TiNb<sub>2</sub>Mg<sub>2</sub> (space group I4/mmm, no. 139), at the lattice parameters of Mg<sub>2</sub>Hf<sub>2</sub>Ti
functional: r²SCAN
minimum optical phonon frequency ω<sub>min</sub> at the Γ point (imaginary modes negative): 54.21 cm-1

La<sub>2</sub>Y<sub>2</sub>ON<sub>3</sub> (space group Pm, no. 6)
functional: r²SCAN
minimum optical phonon frequency ω<sub>min</sub> at the Γ point (imaginary modes negative): 102.0 cm-1

AgLa<sub>2</sub>Si<sub>3</sub> (space group P-6m2, no. 187)
functional: PET-OMat-S (machine-learned potential)
minimum optical phonon frequency ω<sub>min</sub> at the Γ point (imaginary modes negative): 93.98 cm-1

c-boron arsenide, biaxially strained by -1% in the (110) plane
functional: GFN1-xTB (tight binding)
minimum optical phonon frequency ω<sub>min</sub> at the Γ point (imaginary modes negative): 711.2 cm-1

θ-tantalum nitride (space group P-6m2, no. 187), biaxially strained by +0.75% in the (10-10) plane
functional: GGA-PBEsol
minimum optical phonon frequency ω<sub>min</sub> at the Γ point (imaginary modes negative): 515.1 cm-1

A15 AlV<sub>3</sub>, uniaxial strain ∥ [110]: +1.5%, transverse dimensions constant
functional: MACE-MPA-0 (machine-learned potential)
minimum optical phonon frequency ω<sub>min</sub> at the Γ point (imaginary modes negative): 62.92 cm-1

SnHgSr (space group P6<sub>3</sub>mc, no. 186)
functional: PET-MAD-S 1.6 (machine-learned potential)
minimum optical phonon frequency ω<sub>min</sub> at the Γ point (imaginary modes negative): 52.14 cm-1

Sc6Ag4AlIn (space group I4/mmm)
functional: GGA-PBEsol
minimum optical phonon frequency ω<sub>min</sub> at the Γ point (imaginary modes negative): 46.66 cm-1